First-principles data

Q: What does DFT (PBEsol) give for HgSbP(11-20) surface in P3m1 (3.8 Å thick)?
A: The ionization energy is 4.66 eV.

Q: What does SevenNet-l3i5 (machine-learned potential) give for NiBiTe in P3m1?
A: The volume is 24.4 Å³/atom.